Simulation summary

Crystal, Symmetry, Case, Method, Electronic DOS in a window of about ±0.2 eV centered on the Fermi energy [states/eV per atom], Strain energy [meV atom⁻¹], τ_shear [GPa]
orthorhombic TiTaNbMo3, Cmm2, under +1.5% shear between [001] and [010], r²SCAN, 0.917, 0.955, 1.250